First-principles data

With Meep, on r2SCAN with the gap of HSE06, we obtain for NiSi5P4 (space group P2_1, monoclinic) a polarization extinction ratio (PER) of the wire grid at 365 nm of 41.2 dB and a wire-grid transmission for the passed polarisation at 365 nm of 61 %.
Calculations on CsZnSb (space group P6_3/mmc, hexagonal) with r2SCAN+rVV10 yield a bulk modulus B of 29 GPa.
Calculations on Ti3Mo4C7 (space group R-3m) with r2SCAN yield a formation energy per atom of -0.56 eV/atom.
With r2SCAN+DMFT at 600 K with a fixed double counting, paramagnetic, with an assumed rate for phonons, we obtain for LiFe3AlSi3N8 (space group P-4, tetragonal) (double counting: fixed, bands: r2scan, kelvin: 600) a ρ(T = 600 K) calculated within DMFT of 2504 μΩ-cm and a paramagnetic DMFT Seebeck coefficient at 600 K of 11 uV/K.
Calculations on Sc2SiS (space group Cmcm, orthorhombic) with r2SCAN yield a ρ(300 K) for 8 nm × 8 nm wire (r2SCAN, SOC-corrected where applicable) of 42.3 μΩ-cm, a Drude momentum relaxation time of electrons at 300 K in r2SCAN, with any spin-orbit coupling correction included of 13.7 fs, a phonon-limited resistivity at 77 K from the Ziman formula (r2SCAN, including any spin-orbit correction) of 4.08 μΩ-cm, a plasma frequency (r2SCAN, with any SOC correction) of 3.03 eV, a relative temperature coefficient of the electron-phonon resistivity, d(ln ρ)/dT, at 300 K of 0.390 % per K and a resistivity along the most resistive direction divided by that along the least resistive (r²SCAN, any spin-orbit correction included) of 1.75.
With r2SCAN+rVV10, we obtain for a MgAl2Te4(122) slab (space group Pmm2, orthorhombic) a specific surface energy of 0.46 J/m2.
With r2SCAN, we obtain for MgGeF6 (space group R-3, rhombohedral) a magnetization M of 0.00 μB per atom.
Calculations on Sr2Pb2CePrCu3O10 (space group Cm, monoclinic) with r2SCAN+U yield a phonon mean free path at 50% cumulative lattice thermal conductivity at 300 K (BTE, r2SCAN+U) of 3.2 nm and a four-phonon scattering fraction for heat-carrying modes at 300 K from the Boltzmann transport equation with r2SCAN+U of 9.7 %.
Calculations on CaPd6AgN (space group F-43m, cubic) with r2SCAN yield a theoretical density of 9.72 g/cm3, an atomisation energy per atom of 4.01 eV/atom and an electronic DOS g(EF) of 0.269 per eV per atom.
Calculations on wurtzite-derived CdSnN2 with HSE06 yield a calculated smallest direct gap of 0.84 eV.
Calculations on MgGa2SnAs4 (space group I-4) (wavelength: 1000, thickness: 2500, diameter: 30, bias: 5, gap: HSE06, bands: semilocal) with HSE06, with r2SCAN's spin-orbit correction yield a calculated band gap energy Eg of the photodiode material of 0.88 eV.
With HSE06, we obtain for CsInWO4BrCl (space group Cmce, orthorhombic) a calculated bandgap of 4.83 eV.
Calculations on PtGeS (space group Pca21) with r2SCAN+rVV10 yield a calculated bandgap of 1.08 eV.
With r2SCAN, we obtain for Li4Ta4Co4NiGe5 (space group I-4, tetragonal) a volume of 13.5 A^3/atom.
Calculations on a Pt7Cu(110) slab (space group Fm-3m, cubic) with r2SCAN yield a specific surface energy of 1.98 J/m2.
Calculations on BaLa7Y7HfO24 (space group P1, triclinic) with r2SCAN (remark: without LO-TO splitting) yield a highest Γ-point phonon frequency of 656 cm-1.
With r2SCAN, we obtain for Ti2TaWN4 (space group P-6m2, hexagonal) a theoretical density of 10.62 g/cm3, an atomisation energy per atom of 6.86 eV/atom and an electronic DOS g(EF) of 0.345 per eV per atom.
With r2SCAN, we obtain for LiCa3Ni4H12 (space group Im-3m, cubic) a magnetization M of 0.00 μB per atom.
With the Boltzmann equation for a metal (on r2SCAN's electron-phonon coupling, with PBEsol's spin-orbit correction), we obtain for Mg3Ta5Au4 (space group P4/mmm) (spin-orbit: if heavy) a r2SCAN electron-phonon resistivity at 300 K, SOC-corrected where applicable of 42.76 μΩ-cm, a phonon-limited resistivity at 300 K along the most conductive direction (r2SCAN, with any spin-orbit correction) of 32.59 μΩ-cm, a resistivity along the most resistive direction divided by that along the least resistive (r²SCAN, any spin-orbit correction included) of 3.49, a conduction-electron mean free path at 300 K calculated with r2SCAN plus any correction for spin-orbit interaction of 3.8 nm, a Drude momentum relaxation time of electrons at 300 K in r2SCAN, with any spin-orbit coupling correction included of 5.6 fs and a ρ(300 K) for 8 nm × 8 nm wire (r2SCAN, SOC-corrected where applicable) of 41.6 μΩ-cm.
Calculations on ScSbO4 (space group P2/c, monoclinic) with r2SCAN yield a κL along a at 300 K (BTE, r2SCAN) of 14.98 W/(m·K), a b-axis lattice thermal conductivity at 300 K from the Boltzmann transport equation with r2SCAN of 14.57 W/(m·K), a r2SCAN BTE lattice thermal conductivity along c at 300 K of 18.04 W/(m·K), a phonon mean-free-path at a normalised accumulated thermal conductivity of 0.5 at 300 K (Peierls–Boltzmann equation, r²SCAN) of 58.9 nm, an isotopically pure average lattice thermal conductivity at 300 K (r2SCAN, BTE) of 15.92 W/(m·K) and a proportion of heat-carrying phonon scattering due to four-phonon interactions in an r2SCAN BTE calculation at 300 K of 2.0 %.
Calculations on BaAgCuSiTe4 (space group P31) with r2SCAN yield a calculated bandgap of 1.25 eV.
With r2SCAN, we obtain for Y2Au3Al5 (space group Cmc2_1, orthorhombic) a volume of 18.9 A^3/atom.
Calculations on VS (space group P6_3/mmc, hexagonal) with Boltzmann equation in r2SCAN (remark: without scattering by spins) yield a κL anisotropy (max/min) at 300 K from the r²SCAN phonon BTE of 1.50, a lowest principal lattice thermal conductivity at 300 K from the phonon Boltzmann equation with r2SCAN force constants of 16.10 W/(m·K) and a mean κ_lat at T = 300 K obtained by solving the phonon Boltzmann equation with r2SCAN force constants of 19.13 W/(m·K).
With PBEsol, we obtain for Hf4ZrAl3C7 (space group P3m1, trigonal) a 300 K resistivity of 8-nm-wide square nanowires calculated with spin-orbit interaction of 40.9 μΩ-cm.